Simulation summary

With PBEsol + Landauer transport, we obtain for Si at the Σ3 (111)[11̄0] symmetric tilt grain boundary in bcc W (interstitial solute, areal density 5.75 nm⁻²) (remark: the same calculation in r2SCAN missed its lab check on pure metals' clean boundaries; the solute changed the boundary's structure; may not be converged) a solute contribution to the specific grain boundary resistance of 0.44 fΩ m², a RA product of 1.85 fΩ m², an average electron reflection coefficient of 63.3 % and an areal Landauer conductance of 0.3414 ×10¹⁵ S/m².
Calculations on Mg in fcc Ir (at the Σ5 (001) twist GB) (taking the place of iridium atoms, 2.71 solute atoms per square nanometre) with PBEsol + Landauer transport (remark: the same calculation in r2SCAN missed its lab check on pure metals' clean boundaries; may not be converged) yield a solute contribution to the specific grain boundary resistance of 0.206 fΩ m², a RA product of 0.807 fΩ m², an average electron reflection coefficient of 62.2 % and an areal Landauer conductance of 0.7711 ×10¹⁵ S/m².